DFT (PBEsol) run on Pt2PdNi6 [P42/mnm, #136] finished: elastic modulus C13 = 192.9 GPa, elastic modulus C33 = 322.5 GPa, elastic modulus C44 = 130.4 GPa, highest spin moment of any atom = 0.746 μ_B, Voigt-Reuss-Hill Poisson ratio ν_VRH = 0.321, speed of sound (longitudinal, polycrystalline) = 5.275 km s⁻¹
r2SCAN meta-GGA run on SrRuAlO6 [P312] finished: elastic modulus C13 = 56.49 GPa, elastic modulus C33 = 112.1 GPa, elastic modulus C44 = 37.63 GPa, highest spin moment of any atom = 0.615 μ_B, Voigt-Reuss-Hill Poisson ratio ν_VRH = 0.327, speed of sound (longitudinal, polycrystalline) = 5.919 km s⁻¹
DFT (PBEsol) run on LiNbO3-type MgTiO3 finished: elastic modulus C13 = 97.77 GPa, elastic modulus C33 = 265.2 GPa, elastic modulus C44 = 73.33 GPa, Voigt-Reuss-Hill Poisson ratio ν_VRH = 0.289, speed of sound (longitudinal, polycrystalline) = 8.487 km s⁻¹, transverse sound velocity vt of the polycrystalline aggregate = 4.626 km s⁻¹ [lab value: MgTiO3 (ilmenite structure, R-3): longitudinal speed of sound = 8.38 km/s (polycrystal), transverse speed of sound = 4.49 km/s (polycrystal)]
DFT (PBEsol) run on Rh2Co3 [R-3m, #166] finished: elastic modulus C13 = 119.0 GPa, elastic modulus C33 = 450.2 GPa, elastic modulus C44 = 101.3 GPa, highest spin moment of any atom = 1.800 μ_B, Voigt-Reuss-Hill Poisson ratio ν_VRH = 0.276, speed of sound (longitudinal, polycrystalline) = 6.188 km s⁻¹
DFT (PBEsol) run on BaHAt [P4/nmm, #129] finished: elastic modulus C13 = 18.39 GPa, elastic modulus C33 = 30.91 GPa, elastic modulus C44 = 18.13 GPa, Voigt-Reuss-Hill Poisson ratio ν_VRH = 0.250, speed of sound (longitudinal, polycrystalline) = 2.687 km s⁻¹, transverse sound velocity vt of the polycrystalline aggregate = 1.551 km s⁻¹
rVV10 run on ordered Ga0.5Al0.5Se0.5S0.5 [P3m1, #156] finished: elastic modulus C13 = 13.55 GPa, elastic modulus C33 = 34.81 GPa, elastic modulus C44 = 8.57 GPa, Voigt-Reuss-Hill Poisson ratio ν_VRH = 0.271
DFT (PBEsol) run on Ti4Ir2Co [R-3m, #166] finished: elastic modulus C13 = 154.7 GPa, elastic modulus C33 = 247.8 GPa, elastic modulus C44 = 62.34 GPa, highest spin moment of any atom = 0.432 μ_B, Voigt-Reuss-Hill Poisson ratio ν_VRH = 0.360, speed of sound (longitudinal, polycrystalline) = 5.204 km s⁻¹
DFT (PBEsol) run on GdLa2O3 [P-3m1, #164] finished: elastic modulus C13 = 108.9 GPa, elastic modulus C33 = 211.7 GPa, elastic modulus C44 = 97.49 GPa, highest spin moment of any atom = 6.771 μ_B, Voigt-Reuss-Hill Poisson ratio ν_VRH = 0.270, speed of sound (longitudinal, polycrystalline) = 5.366 km s⁻¹
DFT (PBEsol) run on BaRuPtO6 [P312, #149] finished: elastic modulus C13 = 59.18 GPa, elastic modulus C33 = 98.16 GPa, elastic modulus C44 = 31.17 GPa, highest spin moment of any atom = 1.054 μ_B, Voigt-Reuss-Hill Poisson ratio ν_VRH = 0.346, speed of sound (longitudinal, polycrystalline) = 4.600 km s⁻¹
DFT (PBEsol) run on CuAl2AsSe2 [I-4m2, #119] finished: elastic modulus C13 = 58.35 GPa, elastic modulus C33 = 99.45 GPa, elastic modulus C44 = 41.04 GPa, Voigt-Reuss-Hill Poisson ratio ν_VRH = 0.310, speed of sound (longitudinal, polycrystalline) = 5.089 km s⁻¹, transverse sound velocity vt of the polycrystalline aggregate = 2.671 km s⁻¹
vdW-DF-cx run on SrZnO2 [R-3m, #166] finished: elastic modulus C13 = 57.44 GPa, elastic modulus C33 = 207.2 GPa, elastic modulus C44 = 4.46 GPa, Voigt-Reuss-Hill Poisson ratio ν_VRH = 0.403
r2SCAN meta-GGA run on Hf4CoZn [P4/mmm, #123] finished: elastic modulus C13 = 96.84 GPa, elastic modulus C33 = 164.5 GPa, elastic modulus C44 = 86.70 GPa, highest spin moment of any atom = 1.391 μ_B, Voigt-Reuss-Hill Poisson ratio ν_VRH = 0.274, speed of sound (longitudinal, polycrystalline) = 4.128 km s⁻¹
optPBE-vdW run on ordered ZrSnS0.5Se3.5 [P3m1, #156] finished: elastic modulus C13 = 8.97 GPa, elastic modulus C33 = 25.22 GPa, elastic modulus C44 = 7.46 GPa, Voigt-Reuss-Hill Poisson ratio ν_VRH = 0.237
DFT (PBEsol) run on MgPdGa [I4mm, #107] finished: elastic modulus C13 = 69.26 GPa, elastic modulus C33 = 107.8 GPa, elastic modulus C44 = 71.20 GPa, Voigt-Reuss-Hill Poisson ratio ν_VRH = 0.306
rVV10 run on Zr3S2Se4 [P3m1, #156] finished: elastic modulus C13 = 11.66 GPa, elastic modulus C33 = 43.54 GPa, elastic modulus C44 = 10.53 GPa, Voigt-Reuss-Hill Poisson ratio ν_VRH = 0.242
DFT (PBEsol) run on ScTiAg4 [P4/mmm, #123] finished: elastic modulus C13 = 85.08 GPa, elastic modulus C33 = 198.8 GPa, elastic modulus C44 = 64.59 GPa, highest spin moment of any atom = 0.462 μ_B, Voigt-Reuss-Hill Poisson ratio ν_VRH = 0.365
DFT (PBEsol) run on MgFe2 [P63/mmc, #194] finished: elastic modulus C13 = -15.51 GPa, elastic modulus C33 = 126.6 GPa, elastic modulus C44 = 64.89 GPa, highest spin moment of any atom = 1.760 μ_B, Voigt-Reuss-Hill Poisson ratio ν_VRH = 0.010, speed of sound (longitudinal, polycrystalline) = 5.088 km s⁻¹
DFT (PBEsol) run on Be4CdTe5 [I-4m2, #119] finished: elastic modulus C13 = 40.74 GPa, elastic modulus C33 = 91.73 GPa, elastic modulus C44 = 37.62 GPa, Voigt-Reuss-Hill Poisson ratio ν_VRH = 0.263, speed of sound (longitudinal, polycrystalline) = 4.255 km s⁻¹, transverse sound velocity vt of the polycrystalline aggregate = 2.415 km s⁻¹
DFT (PBEsol) run on Zr3C [R-3m, #166] finished: elastic modulus C13 = 60.50 GPa, elastic modulus C33 = 170.8 GPa, elastic modulus C44 = 13.61 GPa, Voigt-Reuss-Hill Poisson ratio ν_VRH = 0.347
DFT (PBEsol) run on IrCo3Ni [R3m, #160] finished: elastic modulus C13 = 129.2 GPa, elastic modulus C33 = 446.7 GPa, elastic modulus C44 = 108.4 GPa, highest spin moment of any atom = 1.751 μ_B, Voigt-Reuss-Hill Poisson ratio ν_VRH = 0.281, speed of sound (longitudinal, polycrystalline) = 5.845 km s⁻¹
DFT (PBEsol) run on Ba2LaAu [P4mm, #99] finished: elastic modulus C13 = 8.88 GPa, elastic modulus C33 = 25.49 GPa, elastic modulus C44 = 8.50 GPa, Voigt-Reuss-Hill Poisson ratio ν_VRH = 0.260, speed of sound (longitudinal, polycrystalline) = 2.270 km s⁻¹, transverse sound velocity vt of the polycrystalline aggregate = 1.292 km s⁻¹
DFT (PBEsol) run on Hf2CrB6 [P6/mmm, #191] finished: elastic modulus C13 = 120.2 GPa, elastic modulus C33 = 437.3 GPa, elastic modulus C44 = 222.0 GPa, highest spin moment of any atom = 1.789 μ_B, Voigt-Reuss-Hill Poisson ratio ν_VRH = 0.155, speed of sound (longitudinal, polycrystalline) = 7.617 km s⁻¹
DFT (PBEsol) run on TiFe2Co5 [I4/mmm, #139] finished: elastic modulus C13 = 208.4 GPa, elastic modulus C33 = 249.4 GPa, elastic modulus C44 = 134.9 GPa, highest spin moment of any atom = 2.669 μ_B, Voigt-Reuss-Hill Poisson ratio ν_VRH = 0.348, speed of sound (longitudinal, polycrystalline) = 6.153 km s⁻¹
DFT (PBEsol) run on Ti3Pt2NiGe3 [P3m1, #156] finished: elastic modulus C13 = 106.8 GPa, elastic modulus C33 = 283.1 GPa, elastic modulus C44 = 65.42 GPa, Voigt-Reuss-Hill Poisson ratio ν_VRH = 0.314, speed of sound (longitudinal, polycrystalline) = 5.304 km s⁻¹, transverse sound velocity vt of the polycrystalline aggregate = 2.762 km s⁻¹